First-principles data

compound	space group	case	theory	remark	result	expt.
Cs2Be3TeSe3	Cc, monoclinic	-	HSEsol	-	cell volume per atom 25 Å³ per atom	-
CaLaB8	Cmmm, orthorhombic	-	PBE	-	shear modulus 134 GPa; Young's modulus (Y) 313 GPa	-
aluminum orthoborate	I-4m2, tetragonal	-	PBE	-	volumetric mass density 3.78 g cm⁻³; energy relative to competing phases 225 meV atom⁻¹; cohesive energy Ec 6.30 eV atom⁻¹	-
Cr3BC	Cmcm, orthorhombic	-	PBE	-	shear modulus 168 GPa; Young's modulus (Y) 423 GPa	-
Y2CuO4	I4/mmm	kelvin: 600	PBEsol+DMFT at 600 K, paramagnetic	-	long-time local moment from DMFT 0.3 Bohr magnetons; largest equal-time local moment along one axis in DMFT 0.81 Bohr magnetons	-
Li2FeO2	Immm, orthorhombic	-	r2SCAN	-	volumetric mass density 3.33 g cm⁻³; energy relative to competing phases 58 meV atom⁻¹; cohesive energy Ec 4.47 eV atom⁻¹	-
NaSrO(OH)	P4/nmm, tetragonal	-	r2SCAN+rVV10	-	volumetric mass density 3.45 g cm⁻³; energy relative to competing phases 110 meV atom⁻¹; cohesive energy Ec 4.21 eV atom⁻¹	-
Y8Co2Zn7	P2/m, monoclinic	-	r2SCAN	-	magnetic moment 0.1 μB per atom	-
Cd3MnS4	P3m1	-	r2SCAN	-	magnetic moment 0.0 μB per atom	-
RbMnCl4	P2/c, monoclinic	-	r2SCAN+U	-	cell volume per atom 30 Å³ per atom	-
Li3CoO4	Pmn21, orthorhombic	-	r2SCAN+U	-	magnetic moment 0.0 μB per atom	-
LiCrMoCl7	Pc, monoclinic	-	r2SCAN	-	volumetric mass density 2.45 g cm⁻³; energy relative to competing phases 12 meV atom⁻¹; cohesive energy Ec 3.48 eV atom⁻¹	-
cobalt(II) oxide	P63/mmc, hexagonal	-	HSE06+D3	-	formation enthalpy -1.4 eV atom⁻¹	CoO (cubic, Fm-3m): formation enthalpy -239.3 kJ/mol (298 K)
Cu3PSeS3	P21, monoclinic	-	r2SCAN+rVV10	-	volumetric mass density 4.66 g cm⁻³; energy relative to competing phases 1 meV atom⁻¹; cohesive energy Ec 3.81 eV atom⁻¹	-
Y2Th4O11	Cm	-	r2SCAN	-	volumetric mass density 8.25 g cm⁻³; energy relative to competing phases 119 meV atom⁻¹; cohesive energy Ec 7.70 eV atom⁻¹	-
Ba3Tb2O5I2	I4/mmm	-	r2SCAN+rVV10	4f levels left out	computed E_gap 4.0 eV	-